Computed values

Crystal; Space group; System; Functional; Result
2H-AlN; -; pair made of hafnium replacing aluminum and magnesium replacing aluminum, -1 charge state, S = 1/2, symmetry close to Cs; r2SCAN on HSE06 geometries; "total spin-up minus spin-down population of the Al atoms 0.36 electrons; total spin-up minus spin-down population of the Hf atoms 0.30 electrons; total spin-up minus spin-down population of the Mg atoms 0.00 electrons; total spin-up minus spin-down population of the N atoms 0.34 electrons"
alpha-Al2O3; R-3c, #167; ruthenium replacing aluminum, spin-1 center in the +1 charge state, symmetry close to C1; r2SCAN on HSE06 geometries; "total spin-up minus spin-down population of the Al atoms 0.03 electrons; total spin-up minus spin-down population of the O atoms 0.47 electrons; total spin-up minus spin-down population of the Ru atoms 1.50 electrons"